Calculated properties

* monoclinic Ba2LaHfO6 (barium lanthanum hafnium oxide) [C2/m, #12]: r2SCAN second-order elastic constant C44 39.6 GPa, second-order elastic constant C55 50.2 GPa, second-order elastic constant C66 32.4 GPa, second-order elastic constant C15 -5.4 GPa, second-order elastic constant C25 -7.6 GPa, second-order elastic constant C35 -13.4 GPa
* tetragonal Sr-La-Y-Co compound SrLa2YCo [P4/mmm, #123]: r2SCAN La 5d PDOS per atom integrated over occupied states 2.5, occupied La 5d band centre relative to E_F -1.43 eV, La 4f PDOS per atom integrated over occupied states 0.2, occupied La 4f band centre relative to E_F -1.15 eV, Y 4d PDOS per atom integrated over occupied states 1.8, occupied Y 4d band centre relative to E_F -1.19 eV